CrRhPd₆ intermetallic [P4/mmm], under biaxial strain of -3% in the (110) plane, other dimensions fixed by MACE-MPA-0 (machine-learned potential) → E(ε) − E(0) 31.83 meV/atom, direction-averaged in-plane stress σ_ip (positive for tension) -12.35 GPa
HfSi₃C₄ [Amm2], Imm2 chemical order, 42% hetero-pairs by LDA → energy relative to the Amm2 ordering 0.000 meV/atom
SiSn [P-4m2] by PBEsol → atomic volume 27 Å³/atom
rock-salt thallium(I) chloride by GAM → calculated band gap 2.6 eV [measured: TlCl (cubic, Pm-3m): band gap = 3.2 eV]
Co₉ZnGa₂ intermetallic [P4/mmm], 12 GPa by PBEsol → magnetic moment 1.0 Bohr magnetons per atom
copper chromium vanadium sulfide Cu₂Cr₃VS₈ [R3̄m] by r²SCAN → DOS within ~0.4 eV of E_F 0.438 states/eV per atom, spin polarisation in the vicinity of the Fermi level 72.90 %, Hill-averaged shear modulus G_H 28.96 GPa, VRH Young's modulus 79.09 GPa, elastic stiffness constant C11 152.9 GPa, elastic stiffness constant C12 75.27 GPa
ordered Ta₀.₅Nb₀.₅Co₂ [P3̄m1], P3̄m1 chemical order, 62% hetero-pairs by SOGGA → magnetic moment 0.4 Bohr magnetons per atom
ordered Ta₀.₈₇₅Nb₀.₁₂₅ [C2/m] by r²SCAN → avg. NN distance at the Nb site (8 neighbors) 2.851 Å